1. aluminium nitride (space group P63mc), ordered alloy with B on 1 of 6 Al sites, wurtzite-type, uncharged Al5BN6 cell in space group P31m, under pure shear stress along [-12-10] on (10-10), remaining stresses relaxed: DFT (r2SCAN) E_strain at shear strain γ = 1.4% 0.9 meV atom⁻¹, E_strain at shear strain γ = 3.5% 5.4 meV atom⁻¹, E_strain at shear strain γ = 7% 21.3 meV atom⁻¹, E_strain at shear strain γ = 10.5% 46.8 meV atom⁻¹, E_strain at shear strain γ = 14% 80.2 meV atom⁻¹, E_strain at shear strain γ = 17.5% 119.7 meV atom⁻¹
2. NiAl (space group Pm-3m), in tension along [110], other stresses relaxed: DFT (r2SCAN) (remark: past the first instability in r2SCAN) deformation energy ΔE at 25% strain in tension 342.2 meV atom⁻¹, deformation energy ΔE at 27.5% strain in tension 388.6 meV atom⁻¹
3. hexagonal zirconium boride (space group P6/mmm), AlB2-type phase, under pure shear stress on (11-20) along [0001]: DFT (r2SCAN) E_strain at shear strain γ = 21% 328.7 meV atom⁻¹
4. cubic carbon (space group Fd-3m), tensile axis ∥ [210], all other σ_ij = 0: DFT (r2SCAN) deformation energy ΔE at 15% strain in tension 348.2 meV atom⁻¹, deformation energy ΔE at 17.5% strain in tension 450.4 meV atom⁻¹
5. cubic aluminium (space group Fm-3m), pure shear stress on the (111) plane in the [-1-12] direction: DFT (r2SCAN) E_strain at shear strain γ = 1.4% 0.4 meV atom⁻¹, E_strain at shear strain γ = 3.5% 2.5 meV atom⁻¹, E_strain at shear strain γ = 7% 10.2 meV atom⁻¹, E_strain at shear strain γ = 10.5% 23.1 meV atom⁻¹, E_strain at shear strain γ = 14% 40.9 meV atom⁻¹
6. cubic calcium difluoride (space group Fm-3m), fluorite structure, uniaxial tension along [100], all other stress components relaxed: DFT (r2SCAN) (remark: past the first instability in r2SCAN) deformation energy ΔE at 57.5% strain in tension 1354.9 meV atom⁻¹, deformation energy ΔE at 60% strain in tension 1444.2 meV atom⁻¹
7. cubic molybdenum (space group Im-3m), pure shear stress on the (112) plane in the [-1-11] direction: DFT (r2SCAN) E_strain at shear strain γ = 1.4% 1.3 meV atom⁻¹, E_strain at shear strain γ = 3.5% 8.2 meV atom⁻¹, E_strain at shear strain γ = 7% 32.7 meV atom⁻¹, E_strain at shear strain γ = 10.5% 71.8 meV atom⁻¹, E_strain at shear strain γ = 14% 122.6 meV atom⁻¹, E_strain at shear strain γ = 17.5% 179.9 meV atom⁻¹
8. germanium (space group Fd-3m), ordered alloy with Sn on 1 of 8 Ge sites, Ge7Sn (P-43m), uncharged cell, stretched in the [111] direction with all other strains free to relax: DFT (r2SCAN) deformation energy ΔE at 15% strain in tension 173.7 meV atom⁻¹, deformation energy ΔE at 17.5% strain in tension 221.4 meV atom⁻¹, deformation energy ΔE at 20% strain in tension 268.5 meV atom⁻¹
9. InP (space group F-43m), in biaxial tension in (110), equal strains in the plane, free along its normal: DFT (r2SCAN) E_strain at 12% biaxial strain 260.0 meV atom⁻¹, E_strain at 14% biaxial strain 337.9 meV atom⁻¹, E_strain at 16% biaxial strain 420.2 meV atom⁻¹, E_strain at 18% biaxial strain 504.8 meV atom⁻¹, E_strain at 20% biaxial strain 589.8 meV atom⁻¹
10. cubic columbium (space group Im-3m), pure shear stress on the (001) plane in the [100] direction: DFT (r2SCAN) (remark: the structure may change to another form before the highest stress) E_strain at shear strain γ = 17.5% 36.8 meV atom⁻¹, E_strain at shear strain γ = 21% 65.3 meV atom⁻¹, E_strain at shear strain γ = 24.5% 104.1 meV atom⁻¹, E_strain at shear strain γ = 28% 154.3 meV atom⁻¹, E_strain at shear strain γ = 29.8% 184.1 meV atom⁻¹
11. cubic copper (space group Fm-3m), (111) biaxial tension, equal in-plane strains, zero out-of-plane normal stress: DFT (r2SCAN) (remark: past the first instability in r2SCAN) E_strain at 12% biaxial strain 185.5 meV atom⁻¹, E_strain at 14% biaxial strain 231.2 meV atom⁻¹, E_strain at 16% biaxial strain 276.6 meV atom⁻¹, E_strain at 18% biaxial strain 320.4 meV atom⁻¹
12. cubic cobalt disilicide (space group Fm-3m), fluorite structure, uniaxial tension along [100], all other stress components relaxed: DFT (r2SCAN) (remark: run without spin, though a magnetic state lies lower at the highest stress; past the first instability in r2SCAN) deformation energy ΔE at 45% strain in tension 675.5 meV atom⁻¹, deformation energy ΔE at 47.5% strain in tension 741.0 meV atom⁻¹, deformation energy ΔE at 50% strain in tension 807.4 meV atom⁻¹, deformation energy ΔE at 52.5% strain in tension 874.4 meV atom⁻¹, deformation energy ΔE at 55% strain in tension 941.7 meV atom⁻¹, deformation energy ΔE at 57.5% strain in tension 1009.0 meV atom⁻¹
13. rhombohedral lithium metatantalate (space group R3c), LiNbO3 prototype, [10-11] tensile loading, all other stresses zero: DFT (r2SCAN) deformation energy ΔE at 12.5% strain in tension 80.6 meV atom⁻¹
14. cubic palladium (space group Fm-3m), pure shear stress on the (111) plane in the [1-10] direction: DFT (r2SCAN) (remark: a lower, probably false magnetic state was set aside) E_strain at shear strain γ = 14% 15.8 meV atom⁻¹, E_strain at shear strain γ = 15.8% 19.2 meV atom⁻¹, E_strain at shear strain γ = 16.6% 21.1 meV atom⁻¹, E_strain at shear strain γ = 17.5% 22.9 meV atom⁻¹, E_strain at shear strain γ = 19.2% 26.7 meV atom⁻¹, E_strain at shear strain γ = 21% 30.0 meV atom⁻¹
15. elemental silicon (space group Fd-3m), ordered alloy with Mg on 1 of 16 Si sites, cell formula Si15Mg, SG F-43m, charge 0, shear plane (111), shear direction [11-2], other σ_ij = 0: DFT (r2SCAN) E_strain at shear strain γ = 21% 85.6 meV atom⁻¹, E_strain at shear strain γ = 24.5% 111.7 meV atom⁻¹, E_strain at shear strain γ = 28% 140.0 meV atom⁻¹, E_strain at shear strain γ = 31.5% 168.6 meV atom⁻¹, E_strain at shear strain γ = 35% 196.6 meV atom⁻¹, E_strain at shear strain γ = 38.5% 224.6 meV atom⁻¹
16. cubic boron monoarsenide (space group F-43m), tensile axis ∥ [111], all other σ_ij = 0: DFT (r2SCAN) deformation energy ΔE at 1% strain in tension 1.5 meV atom⁻¹, deformation energy ΔE at 2.5% strain in tension 8.8 meV atom⁻¹, deformation energy ΔE at 5% strain in tension 33.4 meV atom⁻¹, deformation energy ΔE at 7.5% strain in tension 71.2 meV atom⁻¹, deformation energy ΔE at 10% strain in tension 119.5 meV atom⁻¹, deformation energy ΔE at 12.5% strain in tension 174.9 meV atom⁻¹
17. cubic gallium monoarsenide (space group F-43m), tensile axis ∥ [221], all other σ_ij = 0: DFT (r2SCAN) deformation energy ΔE at 15% strain in tension 157.6 meV atom⁻¹, deformation energy ΔE at 17.5% strain in tension 201.4 meV atom⁻¹, deformation energy ΔE at 20% strain in tension 245.0 meV atom⁻¹
18. tetragonal zirconium(IV) oxide (space group P42/nmc), tetragonal structure, in tension along [001], other stresses relaxed: DFT (r2SCAN) deformation energy ΔE at 1% strain in tension 1.0 meV atom⁻¹, deformation energy ΔE at 2.5% strain in tension 5.7 meV atom⁻¹
19. TiN (space group Fm-3m), in tension along [111], other stresses relaxed: DFT (r2SCAN) (remark: past the first instability in r2SCAN) deformation energy ΔE at 47.5% strain in tension 1999.4 meV atom⁻¹
20. hexagonal carborundum (space group P63mc), 4H polytype, pure shear stress on the (10-11) plane in the [-12-10] direction: DFT (r2SCAN) E_strain at shear strain γ = 21% 267.8 meV atom⁻¹, E_strain at shear strain γ = 24.5% 352.2 meV atom⁻¹, E_strain at shear strain γ = 28% 441.4 meV atom⁻¹, E_strain at shear strain γ = 31.5% 532.6 meV atom⁻¹, E_strain at shear strain γ = 35% 622.2 meV atom⁻¹
21. monoclinic hafnium(IV) oxide (space group P21/c), baddeleyite form, lattice parameters a < b < c, monoclinic angle β = 100°, under (011)[-100] shear stress only: DFT (r2SCAN) E_strain at shear strain γ = 17.5% 119.9 meV atom⁻¹
22. WSi2 (space group I4/mmm), C11b structure, in biaxial tension in (001), equal strains in the plane, free along its normal: DFT (r2SCAN) E_strain at 0.8% biaxial strain 2.8 meV atom⁻¹, E_strain at 2% biaxial strain 17.2 meV atom⁻¹, E_strain at 4% biaxial strain 65.6 meV atom⁻¹, E_strain at 6% biaxial strain 140.4 meV atom⁻¹, E_strain at 8% biaxial strain 237.0 meV atom⁻¹, E_strain at 10% biaxial strain 351.2 meV atom⁻¹
23. cubic elemental tantalum (space group Im-3m), tensile axis ∥ [111], all other σ_ij = 0: DFT (r2SCAN) (remark: the structure may change to another form before the highest stress; past the first instability in r2SCAN) deformation energy ΔE at 22.5% strain in tension 315.3 meV atom⁻¹, deformation energy ΔE at 25% strain in tension 376.2 meV atom⁻¹, deformation energy ΔE at 27.5% strain in tension 440.9 meV atom⁻¹, deformation energy ΔE at 30% strain in tension 508.9 meV atom⁻¹, deformation energy ΔE at 32.5% strain in tension 578.8 meV atom⁻¹, deformation energy ΔE at 35% strain in tension 649.8 meV atom⁻¹
24. cubic iridium (space group Fm-3m), pure shear stress on the (110) plane in the [1-10] direction: DFT (r2SCAN) E_strain at shear strain γ = 1.4% 1.7 meV atom⁻¹, E_strain at shear strain γ = 3.5% 10.5 meV atom⁻¹, E_strain at shear strain γ = 7% 41.9 meV atom⁻¹, E_strain at shear strain γ = 10.5% 92.9 meV atom⁻¹